Simulation summary

compound & symmetry & functional & remark & energy of mixing ΔE_mix (reference states: HfTiN2O and HfTiN2S, both in space group I4mm) [meV/atom] \\
\hline
Hf2 N4 O1 S1 Ti2 & #38 & SCAN+rVV10 & doubtful: the cell and its end members may not have kept one structure & 69.53 \\